Calculated properties

Compound  Space group  Case  Theory  Remark  Result  experimental value
AlB2-type HfB2  P6/mmm  (11-20) surface  DFT (r2SCAN)  -  electron work function 4.37 eV  HfB2 (P6/mmm): work function 3.85 eV
GdMgBO4  Pnma  -  DFT (r2SCAN)  -  shear modulus 67 GPa; E-modulus 172 GPa  -
K2Sc12Ge3PS11  Ama2  -  DFT (r2SCAN)  -  bulk modulus 61 GPa  -
Be4AlC2N  P3m1, no. 156  -  DFT (r2SCAN)  -  mass per unit volume 2.72 g cm⁻³; E_compound − E_competing phases 70 meV per atom; crystal binding energy relative to isolated atoms 5.40 eV per atom  -
K2SrO2  Pbcn, no. 60  elements: metals  hybrid DFT (HSE06)  -  lowest antisite pair formation energy 0.33 eV  -
GdZn15GaGe15As24P8  P1, no. 1  -  DFT (r2SCAN)  the magnetic order is undecided  total magnetic moment per atom 0.11 μB/atom  -
Nd5NSe4  C2/m, no. 12  -  DFT (PBEsol)  -  formation enthalpy -1.78 eV per atom  -
MnFeSnSb2(PO4)6  P1, no. 1  -  r²SCAN+U  -  formation enthalpy -2.20 eV per atom  -